DFT results

DFT-r2SCAN predicts that an O atom (bonded to 4 Zn; 2.17 Å from the defect) at interstitial H (charge -1; as a hydroxyl; nearest metals Zn at 2.3 Å, In at 2.4 Å, Zn at 2.4 Å, Zn at 2.5 Å and Zn at 2.8 Å) in amorphous InGaZnO4 (remark: not checked against measurements; a learned potential made the glass; it may ionize in a larger cell; metals trap two of the electrons, and in HSE06 such forms are almost never as stable as charge +1; includes a lasting rearrangement of the glass; without the cell's charged background, about 0.2 eV higher per unit of positive charge; with the core hole its sign may differ) has an initial-state O 1s binding energy relative to the average for oxygen in the defect-free film of 0.37 eV and an initial-state contribution to the O 1s binding energy shift, referenced to the same atom with no defect present of 0.23 eV.